Calculated properties

GGA-PBE gives monoclinic Al<sub>4</sub>InYGa<sub>4</sub>N<sub>10</sub> in Pm, no. 6 (remark: doubtful: it includes the strain energy of another functional's geometry) an energy relative to the composition-weighted average of Ga<sub>2</sub>InAl<sub>2</sub>N<sub>5</sub> and Ga<sub>2</sub>YAl<sub>2</sub>N<sub>5</sub> in their R3m forms of -17.74 meV per atom.